At the DFT-r2SCAN level, tetragonal Ca2SbBr in P4/mmm, no. 123 shows an electron band mass of 0.18 mₑ.